{"formula": "Fm-3m Al (110)/Ia-3 Gd2O3 (110) interface", "xc": "r2SCAN+rVV10", "shortest nearest-neighbor distance across the interface [Å]": 1.81, "interface dipole [eV]": 2.81}